First-principles data

Ni2Pd (C2/c, monoclinic) was studied in MACE-MPA-0 (machine-learned potential), where its formation enthalpy equals 0.04 eV atom⁻¹.
Within rev-vdW-DF2, ordered MoSe0.5Te1.5 (P3m1, trigonal) (+1% (0001) biaxial strain) is found to have a lattice constant a of 3.514 Å, a unit cell dimension c of 13.82 Å, a calculated density of 7.344 g cm⁻³, a nearest-neighbor distance averaged over all atoms of 2.676 Å, a shortest Te–neighbor distance in the first coordination shell of 2.724 Å and a longest Te–neighbour distance in the first coordination sphere of 2.736 Å.
perovskite potassium magnesium fluoride (-1.5% strain applied along the [110] axis) was studied in DFT-PBEsol, where its strain energy per atom equals 1.288 meV/atom and its uniaxial stress σ (positive in tension) equals -1.813 GPa.
ordered In0.5Sc0.5N (P-4m2, tetragonal) (in the unit cell of GaScN2) was studied in DFT-PBEsol, where its frequency of the lowest Γ-point optical mode (negative values denote imaginary frequencies) equals 121.9 cm⁻¹ and its ε∞ (isotropic average) equals 6.583.
ZrCo2Si2 (I4/mmm, tetragonal) was studied in DFT-PBEsol, where its volume per atom equals 13.2 Å³/atom.
MoWS2Se2 (P-6m2, hexagonal) (+1% (0001) biaxial strain) was studied in GFN1-xTB (tight binding) (remark: doubtful: it relaxed to a cell whose proportions differ from the given one's by over 8%), where its strain energy per atom equals 2.159 meV/atom and its half-trace of the in-plane stress tensor (compression negative) equals 1.869 GPa.
Within DFT-PBEsol, NiCoFeMn (Pmm2, orthorhombic) is found to have a net magnetic moment μ of 0.00 Bohr magnetons per atom. In experiments on NiCoFeMn (fcc, Fm-3m), the saturation moment per atom is 0.19 μB (as-cast, not at 0 K).
Within PET-OMat-S (machine-learned potential), ordered ZnS0.6Se0.4 (Cm, monoclinic) is found to have a formation enthalpy of -0.77 eV atom⁻¹.
Within revPBE, beryllium (P63/mmc, hexagonal) is found to have a N(E) within ~0.2 eV of EF of 0.060 states/eV per atom.
Within DFT-PBE, MnMgO2 (P3m1, trigonal) (remark: not the ground state) is found to have a volume per atom of 12.9 Å³/atom.
Hf3ZrN4 (Pm-3m) was studied in PET-OMAD-S (machine-learned potential), where its formation enthalpy equals -1.95 eV atom⁻¹.
MoW3S6Te2 (Pm, monoclinic) (+0.75% (001) biaxial strain) was studied in PBE+D3(BJ), where its electron effective mass m* equals 0.63 m0.